## tetragonal LaC2 in I4/mmm, at 8 GPa
DFT (PBE) results
remark: without LO-TO splitting
highest zone-center phonon: 1665 cm-1